Calculated properties

Q: What does PBE give for the (100) anti-rutile dititanium nitride surface (slab thickness = 5.0 Å)?
A: The surface energy σ is 2.6 J m-2.

Q: What does PET-MAD-S 1.6 (machine-learned potential) give for the (100) orthorhombic strontium zirconium trioxide surface (Pnma) (slab thickness = 5.8 Å)?
A: The surface energy σ is 1.2 J m-2.

Q: What does MACE-MPA-0 (machine-learned potential) give for the (010) orthorhombic InGa2N3 surface (Imm2) (slab thickness = 15.0 Å)?
A: The surface energy σ is 1.5 J m-2.

Task: estimate the r²SCAN+rVV10 result for the (100) surface of CoAuSi2 (Pmn21) (3.5 Å film).
Answer: surface energy σ 1.5 J m-2